Simulation summary

crystal  symmetry  case  method  remark  work function Φ [eV]
tetragonal strontium iridium cobalt boride (SrIrCoB2)  I-4m2  (100) surface, 7.5 Å thick film  GGA-PBEsol  -  4.09
orthorhombic Au-Zn compound Au2Zn3 (100) surface  Fdd2  9.2 Å thick film  r2SCAN meta-GGA  -  4.69
Ti2PtAgAl2  P-6m2  (11-20) surface, 6.6 Å film  HSE06 hybrid DFT  -  4.79
trigonal scandium aluminum silicide (ScAl2Si2)  P-3m1  (11-20) surface, 10.3 Å thick film  rev-vdW-DF2  -  4.30
tetragonal ordered Mg0.5Zn0.5Sc (110) surface  P4mm  6.6 Å thick film  r2SCAN-L  -  3.23
rhombohedral zirconium boride (Zr2B)  R3m  (11-20) surface, 7.9 Å thick film  HSE06 hybrid DFT  doubtful: the cells may differ in a second way, such as a distortion that only some of them made, so their differences needn't come from the stated change  3.16
monoclinic Ti-Ta-W-Mo compound TiTa2W2Mo4 (100) surface  C2/m  12.8 Å thick film  r2SCAN meta-GGA  -  4.27
BaAgSn  P4/nmm  (100) surface, 12.2 Å film  r2SCAN+SOC  -  3.01
Hf2Ta3  C2/m  (001) surface, 11.6 Å film  r2SCAN meta-GGA  -  3.36
cubic Ba-Au compound Ba2Au (110) surface  Fd-3m  11.6 Å thick film  r2SCAN+SOC  -  2.39
K2NbCl2Br4  C2/m  (001) surface, 11.8 Å film  GGA-PBEsol  -  4.19
monoclinic tungsten tin sulfide (WSnS4)  Cm  two-dimensional structure, 1-layer  r2SCAN meta-GGA  -  6.04